Crystal; Space group; System; experimental value; Functional; Result
ScRh₆Ga₅; #12; -; -; vdW-DF2; near-Fermi-level density of states (DOS, window half-width ≈ 0.4 eV) 0.407 states/eV per atom
AgInBi; #71; -; -; r2SCAN; atomic volume 25 A^3/atom
Ni4Cu; I4/m; (110) surface, 3.9 Å film; -; r2SCAN; work function φ 4.4 eV
Ni₃Ge₂; #13; germanium-site gallium (6-fold site), on 1 of 12 sublattice sites; -; LDA; near-Fermi-level density of states (DOS, window half-width ≈ 0.4 eV) 0.503 states/eV per atom
La6CN2O3; C2/m; F substituting for O (site 1 of 2), 16.7% F; -; r2SCAN; near-Fermi-level density of states (DOS, window half-width ≈ 0.4 eV) 0.287 states/eV per atom
Li5NBr2; Immm; Se substituting for Br, 1 in 8; -; LDA; "net spin magnetisation per cell 1.003 μ_B; largest atomic spin magnetic moment 0.221 μ_B"
WMoRu₃Co₃; #187; ruthenium-site iron, on 1 of 9 sublattice sites; -; r2SCAN; "unit-cell edge length a 5.278 Å; lattice parameter c 4.175 Å; average nearest-neighbor distance at the 12-coordinate dopant site 2.585 Å; relative change in volume per atom -1.272 %"
fluorite-type AuGa₂; -; (1 1 1) facet, 14.0 Å slab; bulk AuGa2 (CaF2 type, Fm-3m): band gap 0 eV (a metal, no gap); r2SCAN; theoretical electronic band gap 0.0 eV
half-Heusler NiMnSb; -; nickel-site platinum, on 1 of 8 sublattice sites; -; PET-OMat-S (machine-learned potential); substitution energy E_sub -0.4 eV
hexagonal yttrium disilicide; -; silicon-site ruthenium, on 1 of 16 sublattice sites; -; WC; near-Fermi-level density of states (DOS, window half-width ≈ 0.4 eV) 0.425 states/eV per atom
lanthanum disilicate; #12; (1 1 0) facet, 5.7 Å slab; -; r²SCAN+D4; valence band maximum below the vacuum level 5.5 eV
Cs₂NaCrF₆; #225; (1 1 0) facet, 12.2 Å slab; -; PET-OMat-S (machine-learned potential); E_surf 0.3 J/m^2